δ-MoN (space group P6_3mc), under uniaxial strain of +0.75% in the [0001] direction | LDA | DOS near E_F (about ±0.4 eV): 0.417 states/eV per atom